Fe_2 on α-cristobalite SiO2(101) with 4.9 F/nm², best structure from the search, no reaction with the substrate
functional: HSE06+D3(BJ)//r2SCAN+rVV10
remark: the same calculation in r2SCAN+rVV10 missed its lab check; rests on an intact structure that is metastable against reacting with the surface; the flat form isn't level
energy gain per atom on clustering of isolated adatoms (positive if clustering is favorable): 0.43 eV
ΔE for detaching one adatom to infinite separation on the surface: 0.86 eV
average binding energy per atom of the supported cluster, free-atom reference (positive = bound): 0.65 eV

Pd 5-mer on clean Si(100) reconstructed p(2×2) with buckled dimers, best structure from the search, no reaction with the substrate
functional: rev-vdW-DF2
remark: the same calculation in r2SCAN+rVV10 missed its lab check; an atom lies within the surface; includes the cost of raising sunken adatoms to the surface; the intact adatom is only metastable; rests on an intact structure that is metastable against reacting with the surface; the flat form isn't level
energy gain per atom on clustering of isolated adatoms (positive if clustering is favorable): 0.24 eV
ΔE for detaching one adatom to infinite separation on the surface: 0.38 eV